DFT results

GeSi₉C₂ (space group #25) was studied in GFN1-xTB (tight binding), where its frequency of the lowest Γ-point optical mode (negative values denote imaginary frequencies) equals 80.70 cm-1.

Within rev-vdW-DF2, YMnPb (space group P63/mmc) is found to have an electronic density of states near the Fermi level (within about 0.2 eV) of 1.214 states/eV per atom, a spin polarization near EF of -51.61 % and a maximum local spin moment of 3.457 μB.